Computed values

With mBEEF, we obtain for KAuCl2 (C2/m) (remark: doubtful: it includes the strain energy of another functional's geometry) a formation enthalpy of -1.31 eV/atom.
With N12, we obtain for BaSrGeS4 (P21/m) a formation enthalpy of -1.39 eV/atom.
With DFT (PBEsol), we obtain for GaAl2P3 (Cmc21) a formation enthalpy of -0.52 eV/atom.
With WC, we obtain for Mg7In2Ga2 (C2/m) (remark: doubtful: it includes the strain energy of another functional's geometry) a formation enthalpy of -0.08 eV/atom.
Calculations on Sc2As (P-62m) with PET-MAD-S 1.6 (machine-learned potential) yield a formation enthalpy of -1.08 eV/atom.
With hybrid DFT (HSE06), we obtain for AgHg2AlS4 (Ama2) a formation enthalpy of -0.49 eV/atom.
Calculations on Ti6O2N (P42/mnm) with MACE-MPA-0 (machine-learned potential) yield a formation enthalpy of -1.71 eV/atom.
With DFT (PBEsol), we obtain for Rb2AgTaS4 (Fddd) a formation enthalpy of -1.06 eV/atom.